L12 Sn3La [#221] was studied in DFT (PBEsol), where its average band velocity magnitude at E_F equals 6.265 10⁵ m/s.

Within r2SCAN meta-GGA, Ge3Si4C3 [#160] (under 1.5 GPa pressure) is found to have a calculated band-gap energy of 0.00 eV.

Within SOGGA, ZrNi2In5 [I4/mmm] is found to have an electronic DOS in a window of about ±0.2 eV centered on the Fermi energy of 0.367 states/eV per atom.

SrHOCl [#12] was studied in TASK, where its calculated band-gap energy equals 7.85 eV.

CrSc3N4 [#13] was studied in HSE06 hybrid DFT, where its net spin moment equals 0.00 μB/atom.

Ru9Co [P-6m2] was studied in BEEF-vdW, where its volume equals 13.7 A^3/atom.

Within rVV10, CrGa2S4 [P-3m1] is found to have a C44 of 3.67 GPa and a largest local spin magnetic moment μ_spin of 3.128 Bohr magnetons.

Within r2SCAN meta-GGA, B4P3As [#38] is found to have a D_calc of 3.610 g/cm3, an average nearest-neighbor distance ⟨d_NN⟩ of 1.970 Å, a unit-cell parameter a of 3.249 Å, a b-axis lattice constant of 6.500 Å, a c of 9.194 Å and an average of the 4 shortest interatomic distances from the As site of 2.035 Å.

CoSr2N2O8 [#12] was studied in r2SCAN meta-GGA, where its net spin moment equals 0.23 μB/atom.

ordered Mo1.5W1.5Si [#155] ((0001) biaxial strain, ε_∥ = +2%, ε_⊥ = 0) was studied in r2SCAN meta-GGA, where its average nearest-neighbor distance ⟨d_NN⟩ equals 2.550 Å, its min. W–1NN distance equals 2.482 Å and its maximum first-shell bond length around tungsten equals 3.059 Å.

Within r2SCAN meta-GGA, Mn6Fe5Ge [#71] is found to have a heat of formation of 0.06 eV atom⁻¹.

GaB3N4 [#44] was studied in rev-vdW-DF2, where its calculated band-gap energy equals 1.47 eV.